First-principles data

compound & symmetry & functional & result \\
\hline
monoclinic CuAg$_5$ & C2/m & DFT-r2SCAN & field gradient Vzz (Cu) -0.39 ×10²¹ V/m²; field gradient's asymmetry (Cu) 0.55; quadrupole coupling size (Cu) 2.05 MHz; highest NQR line (Cu) 1.08 MHz \\
trigonal Tl$_2$SnF$_6$ & P$\bar{3}$m1 & DFT-r2SCAN & mean Bader basin volume (Tl) 27.2 Å³; mean Bader basin volume (Sn) 9.2 Å³; mean Bader basin volume (F) 14.7 Å³ \\